First-principles data

According to HSE06 + one-dimensional multiphonon theory, Co_i in monoclinic HfO2 (net spin 2 μB at charge +1 and 1 μB at charge 0, in a metastable form at charge 0) (remark: near or past the s-wave limit, so it only shows fast capture; such values missed their lab check badly, and real capture can be far faster) has a direct multiphonon capture cross-section at 300 K (electron capture at charge +1) of 4.2e-13 cm², a direct multiphonon capture cross-section at 150 K (electron capture at charge +1) of 9.6e-13 cm², a direct multiphonon capture cross-section at 450 K (electron capture at charge +1) of 2.4e-13 cm², a direct multiphonon capture coefficient at 300 K (electron capture at charge +1) of 3.9e-06 cm³/s and an activation energy of the capture cross-section near 300 K (electron capture at charge +1) of -0.03 eV.